Calculated properties

crystal	symmetry	functional	remark	enthalpy of mixing ΔH_mix from the Cm end members Ga3Al5Sb8 and Ga3Al5As8 [meV per atom]
Al5Ga3Sb3As5	Cm	PBE+D3	doubtful: it includes the strain energy of another functional's geometry	30.00